First-principles data

compound; space group; case; functional; remark; top zone-centre optical mode [1/cm]
FeNi2S4; C2/m; on the lattice of FeNi2Se4; SevenNet-0 (machine-learned potential); without LO-TO splitting; 302